| formula | space group | case | method | remark | result |
|---|---|---|---|---|---|
| α-gallium(III) nitride | - | indium–hydrogen defect pair (In(Ga)–Hᵢ), most favourable atomic arrangement for each defect charge | DFT-r2SCAN | not checked against measurements | lowest eigenvalue of the elastic dipole tensor in charge state +1, with the Fermi level at the VBM (positive for lattice expansion) 10.4 eV; second-largest principal value of the elastic dipole tensor Pij at q = +1 with the Fermi level at the valence band edge (positive sign for expansion) 13.7 eV; largest eigenvalue of the defect force-dipole tensor at charge +1, with the Fermi level at the valence band edge (positive when the defect expands the lattice) 16.3 eV |
| hafnium orthosilicate | I4₁/amd | lanthanum–phosphorus defect pair (La(Hf)–P(Si)), most favourable atomic arrangement for each defect charge | DFT-HSE06 | not checked against measurements | lowest principal elastic dipole moment at charge 0 (positive sign: defect expands the lattice) 19.2 eV; median of the three elastic dipole tensor eigenvalues for the defect with charge 0 (positive when the crystal tends to expand) 23.8 eV; largest eigenvalue of the defect force-dipole tensor at charge 0 (positive when the defect expands the lattice) 24.2 eV |
| bixbyite indium sesquioxide | - | vanadium at an interstitial site, at the global minimum of its migration energy profile | DFT-r2SCAN | the supercell may bias an open shell's anisotropy; not checked against measurements | lowest eigenvalue of the elastic dipole tensor in charge state +3, with the Fermi level at the VBM (positive for lattice expansion) 9.0 eV; second-largest principal value of the elastic dipole tensor Pij at q = +3 with the Fermi level at the valence band edge (positive sign for expansion) 11.3 eV; largest eigenvalue of the defect force-dipole tensor at charge +3, with the Fermi level at the valence band edge (positive when the defect expands the lattice) 16.5 eV |
| α-calcium difluoride | - | vacancy–fluorine defect pair (V(Ca)–Fᵢ), most favourable atomic arrangement for each defect charge | DFT-r2SCAN | the supercell may bias an open shell's anisotropy; not checked against measurements | lowest principal elastic dipole moment at charge 0 (positive sign: defect expands the lattice) 1.8 eV; median of the three elastic dipole tensor eigenvalues for the defect with charge 0 (positive when the crystal tends to expand) 6.8 eV; largest eigenvalue of the defect force-dipole tensor at charge 0 (positive when the defect expands the lattice) 8.5 eV |
| baddeleyite (zirconium oxide) | - | silicon–yttrium defect pair (Si(Zr)–Y(Zr)), most favourable atomic arrangement for each defect charge | DFT-r2SCAN | not checked against measurements | lowest eigenvalue of the elastic dipole tensor in charge state -1, with the Fermi level at the VBM (positive for lattice expansion) 4.9 eV; second-largest principal value of the elastic dipole tensor Pij at q = -1 with the Fermi level at the valence band edge (positive sign for expansion) 10.8 eV; largest eigenvalue of the defect force-dipole tensor at charge -1, with the Fermi level at the valence band edge (positive when the defect expands the lattice) 19.1 eV |
| diamond cubic elemental silicon | Fd3̄m | arsenic–platinum defect pair (As(Si)–Pt(Si)), most favourable atomic arrangement for each defect charge | DFT-r2SCAN | the spin is unsure | lowest eigenvalue of the elastic dipole tensor in charge state -1, with the Fermi level at the VBM (positive for lattice expansion) -9.8 eV; second-largest principal value of the elastic dipole tensor Pij at q = -1 with the Fermi level at the valence band edge (positive sign for expansion) 4.6 eV; largest eigenvalue of the defect force-dipole tensor at charge -1, with the Fermi level at the valence band edge (positive when the defect expands the lattice) 6.3 eV |
| 4H-carborundum | - | nitrogen–nitrogen defect pair (Nᵢ–Nᵢ), most favourable atomic arrangement for each defect charge | DD-r²SCAN | not checked against measurements | lowest principal elastic dipole moment at charge 0 (positive sign: defect expands the lattice) 9.8 eV; median of the three elastic dipole tensor eigenvalues for the defect with charge 0 (positive when the crystal tends to expand) 17.9 eV; largest eigenvalue of the defect force-dipole tensor at charge 0 (positive when the defect expands the lattice) 53.5 eV |
| beta-gallia | - | magnesium–sulfur defect pair (Mg(Ga)–S(O)), most favourable atomic arrangement for each defect charge | DFT-HSE06 | not checked against measurements | lowest eigenvalue of the elastic dipole tensor in charge state +3, with the Fermi level at the VBM (positive for lattice expansion) 11.0 eV; second-largest principal value of the elastic dipole tensor Pij at q = +3 with the Fermi level at the valence band edge (positive sign for expansion) 19.2 eV; largest eigenvalue of the defect force-dipole tensor at charge +3, with the Fermi level at the valence band edge (positive when the defect expands the lattice) 33.7 eV |
| cubic indium(III) phosphide | F4̄3m | silicon–vacancy defect pair (Si(In)–V(P)), most favourable atomic arrangement for each defect charge | DD-r²SCAN | - | lowest eigenvalue of the elastic dipole tensor in charge state +1, with the Fermi level at the VBM (positive for lattice expansion) -17.5 eV; second-largest principal value of the elastic dipole tensor Pij at q = +1 with the Fermi level at the valence band edge (positive sign for expansion) -10.8 eV; largest eigenvalue of the defect force-dipole tensor at charge +1, with the Fermi level at the valence band edge (positive when the defect expands the lattice) -1.0 eV |
| Ta | Im-3m | In on Ta's site next to a vacancy of Ta, in the lowest form on its migration path | RPBE | a rival form or path lies close; the same calculation in PBEsol missed its lab check | lowest principal value of the force dipole tensor (positive when it dilates the crystal) -6.6 eV; second-largest principal component of the elastic dipole tensor (positive if the defect expands the lattice) -5.1 eV; elastic dipole tensor, max. principal value (> 0 for expansion) -5.1 eV |
| ordered Hf₀.₅Zr₀.₅O₂ | Pc | nitrogen–tantalum defect pair (N(O)–Ta(Hf)), ordered alloy, ground-state structure in each charge state | DFT-r2SCAN | not checked against measurements | lowest eigenvalue of the elastic dipole tensor in charge state -2, with the Fermi level at the VBM (positive for lattice expansion) 0.9 eV; second-largest principal value of the elastic dipole tensor Pij at q = -2 with the Fermi level at the valence band edge (positive sign for expansion) 8.2 eV; largest eigenvalue of the defect force-dipole tensor at charge -2, with the Fermi level at the valence band edge (positive when the defect expands the lattice) 13.4 eV |
| α-quartz germanium oxide | - | nitrogen–yttrium defect pair (N(O)–Y(Ge)), most favourable atomic arrangement for each defect charge | DD-r²SCAN | the pair may not be bound; the supercell may bias an open shell's anisotropy; not checked against measurements | lowest eigenvalue of the elastic dipole tensor in charge state -1, with the Fermi level at the VBM (positive for lattice expansion) 1.5 eV; second-largest principal value of the elastic dipole tensor Pij at q = -1 with the Fermi level at the valence band edge (positive sign for expansion) 6.4 eV; largest eigenvalue of the defect force-dipole tensor at charge -1, with the Fermi level at the valence band edge (positive when the defect expands the lattice) 10.1 eV |
| zinc-blende GaAs | F-43m | As on Ga's site next to Mg on Ga's site, in its lowest form at each charge | DFT-r2SCAN | - | lowest eigenvalue of the elastic dipole tensor in charge state +1, with the Fermi level at the VBM (positive for lattice expansion) 5.2 eV; second-largest principal value of the elastic dipole tensor Pij at q = +1 with the Fermi level at the valence band edge (positive sign for expansion) 5.7 eV; largest eigenvalue of the defect force-dipole tensor at charge +1, with the Fermi level at the valence band edge (positive when the defect expands the lattice) 5.8 eV |
| wurtzite zinc(II) oxide | P6₃mc | selenium substitutional on oxygen (Se(O)), most favourable atomic arrangement for each defect charge | DFT-HSE06 | not checked against measurements | lowest eigenvalue of the elastic dipole tensor in charge state +2, with the Fermi level at the VBM (positive for lattice expansion) 12.7 eV; second-largest principal value of the elastic dipole tensor Pij at q = +2 with the Fermi level at the valence band edge (positive sign for expansion) 23.2 eV; largest eigenvalue of the defect force-dipole tensor at charge +2, with the Fermi level at the valence band edge (positive when the defect expands the lattice) 25.4 eV |
| α-germanium | - | aluminum–nitrogen defect pair (Al(Ge)–N(Ge)), most favourable atomic arrangement for each defect charge | DFT-HSE06 | - | lowest eigenvalue of the elastic dipole tensor in charge state -2, with the Fermi level at the VBM (positive for lattice expansion) -15.1 eV; second-largest principal value of the elastic dipole tensor Pij at q = -2 with the Fermi level at the valence band edge (positive sign for expansion) -14.4 eV; largest eigenvalue of the defect force-dipole tensor at charge -2, with the Fermi level at the valence band edge (positive when the defect expands the lattice) 4.4 eV |
| rhombohedral lanthanum aluminum oxide | - | hafnium–nitrogen defect pair (Hf(Al)–N(O)), most favourable atomic arrangement for each defect charge | DFT-r2SCAN | rough, as the host's stress is far from linear; not checked against measurements | lowest eigenvalue of the elastic dipole tensor in charge state +2, with the Fermi level at the VBM (positive for lattice expansion) 10.6 eV; second-largest principal value of the elastic dipole tensor Pij at q = +2 with the Fermi level at the valence band edge (positive sign for expansion) 26.5 eV; largest eigenvalue of the defect force-dipole tensor at charge +2, with the Fermi level at the valence band edge (positive when the defect expands the lattice) 34.1 eV |
| alpha-Al2O3 | R-3c | Ca on Al's site next to Zn on Al's site, in its lowest form at each charge | DFT-r2SCAN | the pair may not be bound; not checked against measurements | lowest eigenvalue of the elastic dipole tensor in charge state -2, with the Fermi level at the VBM (positive for lattice expansion) 16.0 eV; second-largest principal value of the elastic dipole tensor Pij at q = -2 with the Fermi level at the valence band edge (positive sign for expansion) 37.5 eV; largest eigenvalue of the defect force-dipole tensor at charge -2, with the Fermi level at the valence band edge (positive when the defect expands the lattice) 41.4 eV |
| rock-salt magnesia | - | aluminum–gallium defect pair (Al(Mg)–Ga(Mg)), most favourable atomic arrangement for each defect charge | DFT-r2SCAN | not checked against measurements | lowest principal elastic dipole moment at charge 0 (positive sign: defect expands the lattice) 7.4 eV; median of the three elastic dipole tensor eigenvalues for the defect with charge 0 (positive when the crystal tends to expand) 9.9 eV; largest eigenvalue of the defect force-dipole tensor at charge 0 (positive when the defect expands the lattice) 13.0 eV |
| CuAu-I ordered In₀.₅Ga₀.₅As | P4̄m2 | scandium substitutional on gallium (Sc(Ga)), ordered alloy, ground-state structure in each charge state | DFT-HSE06 | not checked against measurements | lowest principal elastic dipole moment at charge 0 (positive sign: defect expands the lattice) 3.2 eV; median of the three elastic dipole tensor eigenvalues for the defect with charge 0 (positive when the crystal tends to expand) 5.2 eV; largest eigenvalue of the defect force-dipole tensor at charge 0 (positive when the defect expands the lattice) 5.2 eV |
| HfO2 | Pca21 | F on O's site next to Y on Hf's site, in its lowest form at each charge | DFT-r2SCAN | not checked against measurements | lowest principal elastic dipole moment at charge 0 (positive sign: defect expands the lattice) 6.5 eV; median of the three elastic dipole tensor eigenvalues for the defect with charge 0 (positive when the crystal tends to expand) 8.8 eV; largest eigenvalue of the defect force-dipole tensor at charge 0 (positive when the defect expands the lattice) 12.9 eV |
| cubic BAs | F-43m | interstitial Ti, in the lowest form on its migration path | DFT-r2SCAN | not checked against measurements | lowest principal elastic dipole moment at charge 0 (positive sign: defect expands the lattice) 12.3 eV; median of the three elastic dipole tensor eigenvalues for the defect with charge 0 (positive when the crystal tends to expand) 15.3 eV; largest eigenvalue of the defect force-dipole tensor at charge 0 (positive when the defect expands the lattice) 15.3 eV |
| zinc-blende ZnSe | - | chlorine–nitrogen defect pair (Cl(Se)–N(Se)), most favourable atomic arrangement for each defect charge | DFT-r2SCAN | not checked against measurements | lowest principal elastic dipole moment at charge 0 (positive sign: defect expands the lattice) -11.1 eV; median of the three elastic dipole tensor eigenvalues for the defect with charge 0 (positive when the crystal tends to expand) -10.9 eV; largest eigenvalue of the defect force-dipole tensor at charge 0 (positive when the defect expands the lattice) -7.7 eV |
| cuprite (dicopper oxide) | - | sulfur at an interstitial site (Sᵢ), at the global minimum of its migration energy profile | DFT-HSE06 | a rival form or path lies close; the supercell may bias an open shell's anisotropy; depends on the cell's size; not checked against measurements | lowest principal elastic dipole moment at charge 0 (positive sign: defect expands the lattice) 13.2 eV; median of the three elastic dipole tensor eigenvalues for the defect with charge 0 (positive when the crystal tends to expand) 15.3 eV; largest eigenvalue of the defect force-dipole tensor at charge 0 (positive when the defect expands the lattice) 16.9 eV |
| β-trisilicon tetranitride | P6₃/m | carbon–magnesium defect pair (C(N)–Mg(Si)), most favourable atomic arrangement for each defect charge | DFT-HSE06 | not checked against measurements | lowest eigenvalue of the elastic dipole tensor in charge state -1, with the Fermi level at the VBM (positive for lattice expansion) 4.2 eV; second-largest principal value of the elastic dipole tensor Pij at q = -1 with the Fermi level at the valence band edge (positive sign for expansion) 17.3 eV; largest eigenvalue of the defect force-dipole tensor at charge -1, with the Fermi level at the valence band edge (positive when the defect expands the lattice) 23.5 eV |